PBE gives β-PbO2 (P42/mnm) (-3% uniaxial strain along [001]) an average transverse strain of 1.391 %.
PET-OMat-S+D3(BJ) (machine-learned potential) predicts that Y<sub>2</sub>Cl<sub>3</sub> (No. 12) has a cell volume per atom of 25 Å3/atom.
r2SCAN predicts that ordered Hg<sub>0.25</sub>Zn<sub>0.75</sub>Se<sub>0.5</sub>Te<sub>0.5</sub> (No. 6) has a conduction-band effective mass of 0.08 m0.
PBEsol predicts that AlSc<sub>2</sub>YN<sub>4</sub> (No. 119) has a ΔE<sub>f</sub> of -1.7 eV per atom.